Simulation summary

| Formula | Symmetry | Case | Method | ¹¹⁵In nuclear quadrupole coupling constant [MHz] | Electric field gradient asymmetry parameter | Integrated spin magnetization in the atom's Voronoi volume [electrons] | PAW-sphere s spin population of the atom [electrons] |
|---|---|---|---|---|---|---|---|
| bixbyite In2O3 | Ia-3 | Mo on In's site next to N on O's site, charge +1, spin 1/2, on the In site with 6 O at a mean 2.19 Å, about C1 symmetry, nucleus: In with 5 O at 2.16 to 2.19 Å and 1 N at 2.40 Å, 3.31 Å from the atom with the most spin | HSE | 181 | 0.43 | 0.001 | 0.002 |